1. P at the Σ5 symmetric tilt GB in bcc W with boundary plane (210) and tilt axis [001], 1.11 at/nm² of solute: DFT-r2SCAN (remark: this method missed its lab check) segregation energy from its most stable site in bulk W (negative if bound) (most stable site) -3.50 eV